First-principles data

compound  system  theory  Bader charge of the reacting Zn atom at the transition state [e]  Bader charge of the reacting S atom at the transition state [e]  Bader charge of the reacting F atom at the transition state [e]  Bader charge of the reacting H atom at the transition state [e]
zb-ZnS(110), bare  etch step HF(g) → F (on 1 Zn) + H (on 1 S), with the surface's Zn-S parted (HF splitting its H-F bond, starting over Zn and S), lateral cell area of 1.22 nm²  r2SCAN+rVV10  1.07  -0.79  -0.72  0.38